HSE06 run on m-hafnia, substitutional Mo on the Hf site, charge 0, spin 1, about C1 symmetry, nucleus: Mo with 7 O at 2.01 to 2.19 Å, part of the defect and with the most spin (remark: not checked against measurements; the sign means little, as η is near 1) finished: ⁹⁵Mo quadrupolar coupling constant CQ = -4.12 MHz, nuclear quadrupole coupling asymmetry η = 0.95